DFT results

Compound  Space group  System  Method  Remark  Result
Be$_2$CdZn$_2$S$_5$  R3m, rhombohedral  under biaxial strain of +3% in the (11$\bar{2}$0) plane, other dimensions fixed  AK13  -  calculated direct gap E$_g$,dir 3.314 eV
VCu$_4$  C2/m, monoclinic  -  DFT-HSE06  not the ground state  net magnetization 0.0 μB per atom